bare Ru(0001) versus hydroxylated hexagonal La2O3(0001), with 10.0 OH per nm², initial uptake of tricarbonyl(trimethylenemethane)ruthenium with no inhibitor, precursor partial pressure 10 Pa | transition-state theory on r²SCAN+rVV10 (no better than guessing on published processes) (remark: this method missed its lab check on sticking probabilities; first steps on ideal surfaces, not a film's selectivity; the slab has a lower form; this approach missed its lab check on selectivity; uptake on Ru(0001) may be too high) | log10 of the uptake rate on Ru(0001) over that on La2O3 (150 °C) 4.8